DFT results

Q: What does rVV10 give for Pb4H6Cl10Si4 (P-1) (uniaxial [100] strain of -2.4%)?
A: The mean electron mass is 0.78 electron masses.

Q: What does HSE give for FrCsMnF5 (Pmmm) (lattice parameters set to FrRbMnF5 values)?
A: The hole mass (harmonic mean over directions) is 2.639 m_e, the shear modulus (Hill average) is 13.38 GPa, the Young's modulus (Hill average) is 34.57 GPa, the largest spin moment on one atom is 3.458 μB, the Poisson's ratio (Hill average) is 0.292 and the longitudinal speed of sound in a polycrystal is 3.055 km/s.

Task: estimate the MN12-L result for Mg4Pt2Ag (R-3m) (-2.4% equibiaxial strain in (0001), other strain components zero).
Answer: density of states within about 0.2 eV of the Fermi level 0.352 states/eV per atom

Task: estimate the DFT-LDA result for Ti4RuAlC2 (P-6m2).
Answer: density of states within about 0.2 eV of the Fermi level 0.656 states/eV per atom

Q: What does r²SCAN give for Sc6C (P-31m)?
A: The density of states within about 0.2 eV of the Fermi level is 1.584 states/eV per atom, the shear modulus (Hill average) is 24.22 GPa, the Young's modulus (Hill average) is 63.95 GPa, the elastic constant C11 is 112.5 GPa, the elastic constant C12 is 47.14 GPa and the elastic constant C13 is 20.92 GPa.

Q: What does Stillinger-Weber (force field) give for Hg5STe4 (Imm2) (+3% biaxial strain in the (010) plane)?
A: The energy relative to the unstrained cell is 10.70 meV/atom and the mean in-plane stress, positive in tension is 1.791 GPa.

Q: What does r2SCAN+SOC give for Ti3GaC (Pm-3m) (+3% equibiaxial strain in (001), other strain components zero)?
A: The density of states within about 0.2 eV of the Fermi level is 0.655 states/eV per atom, the energy relative to the unstrained cell is 30.81 meV/atom and the mean in-plane stress, positive in tension is 10.74 GPa.

Q: What does EAM (force field) give for CoNi12Cu3 (P4/mmm)?
A: The bulk modulus is 171 GPa.

Task: estimate the HSE06+D3(BJ) result for InBiSb2S3Te3 (Pm).
Answer: calculated smallest direct gap 0.826 eV and median energy of the optical transitions 2.673 eV

Task: estimate the PBEsol+SOC result for TaNi (Pm-3m).
Answer: calculated band gap 0.00 eV

Q: What does PET-OMat-S (machine-learned potential) give for Pb3Hg2S4Se (R3m)?
A: The lowest optical phonon at the zone centre (negative if imaginary) is -115.1 cm⁻¹.

Task: estimate the optPBE-vdW result for a sheet of Hf4ZrSe10 (+1.5% biaxial strain in its plane).
Answer: electron affinity 5.08 eV

Q: What does AM05 give for TiV2Cr (Immm)?
A: The density of states within about 0.2 eV of the Fermi level is 1.331 states/eV per atom and the mean Fermi velocity is 2.899 10⁵ m/s.

Q: What does mBEEF give for ZrTiW2C3 (Cm)?
A: The energy of formation is -0.50 eV per atom.

Q: What does HSE06+D3(BJ) give for TlGaSeTe (P-6m2)?
A: The calculated band gap is 0.27 eV.

Task: estimate the r²SCAN result for AgCuIn (P-6m2).
Answer: volume 17.1 Å³ per atom

Task: estimate the GGA-PBEsol result for MgNbNi2 (Fm-3m).
Answer: density of states within about 0.2 eV of the Fermi level 0.970 states/eV per atom, mean Fermi velocity 2.799 10⁵ m/s, shear modulus (Hill average) 59.61 GPa, Young's modulus (Hill average) 159.2 GPa, elastic constant C11 215.2 GPa and elastic constant C12 133.4 GPa

Task: estimate the OFR2 result for PdInF6 (P-1).
Answer: density of states within about 0.4 eV of the Fermi level 0.400 states/eV per atom

Task: estimate the GGA-PBEsol result for HfTiCoIn (P4mm) (uniaxial [110] strain of +1%).
Answer: net moment 0.02 μB per atom

Task: estimate the GGA-PBEsol result for Lu2ZnSi2 (Immm).
Answer: volume 18.3 Å³ per atom

Q: What does GGA-PBEsol give for RbICl2 (P63/mmc) (remark: without LO-TO splitting)?
A: The top optical phonon is 284 cm⁻¹.

Task: estimate the r²SCAN result for Sn3SeTe2 (I4/mmm) (uniaxial [001] strain of +1%).
Answer: energy relative to the unstrained cell 1.109 meV/atom and uniaxial stress, positive in tension 1.170 GPa

Q: What does r²SCAN give for MgCuZn2Se4 (I-42m)?
A: The volume is 23.0 Å³ per atom.

Q: What does TM give for W3ZrS7Te (P3m1) (at a pressure of 2 GPa) (remark: doubtful: the average over energy may be far from the value at the Fermi level itself, and can even change the other way)?
A: The density of states within about 0.4 eV of the Fermi level is 0.158 states/eV per atom.